Calculated properties

We ran r2SCAN meta-GGA on Al on Si's site with added H near the interface of nitrided SiO2 on the polar faces of 4H-SiC (0.5 Å into the 4H-SiC from interface 1, the Si face, (0001), of 4H-SiC against nitrided SiO2) (remark: one site in one model; its depth differs with its charge; the same calculation in HSE06 missed its lab check) and found that its transition level above valence band of 4H-SiC (0/-2) is 1.77 eV.
We ran HSE06 hybrid DFT on a C dangling bond (backed by three Si) with added Cl near the interface of Al2O3 on 4H-SiC(0001) (1.1 Å into the 4H-SiC from interface 2, the C face, (000-1), of 4H-SiC against Al2O3) (remark: one site in one model; a lower structure may be missing; the passivant also bonds to other atoms; the passivant doesn't stay bonded at the defect; the defect moves or rebonds away from this site; its depth differs with its charge; this method missed its lab check) and found that its transition level above valence band of 4H-SiC (0/-1) is 0.60 eV.